First-principles data

rev-vdW-DF2//r2SCAN+rVV10 predicts that the reaction Si-H* + B2H6 → Si-B2H5* + H2 (ligand exchange on a hydrogen-ended surface) on H-terminated Si(100)-(2×1) with one H per dimer atom (1.18 nm² cell) (remark: not checked against measurements) has an adsorption energy before reaction (negative if bound) of -0.20 eV.
r2SCAN+rVV10 gives the etch step (*O)2SiF2 + H(g) → (*O)SiHF2 + *O• (H• breaking the Si-O back bond, from the Si side; once the site has reacted with 1 HF) on crystalline SiO2 in the α-cristobalite form, (101) face, with 4.9 F atoms/nm² (1.63 nm² cell) (remark: not checked against measurements) an adsorption energy before reaction (negative if bound) of -0.08 eV and a reaction energy relative to the separated reactants, at the most favorable site found of 1.66 eV.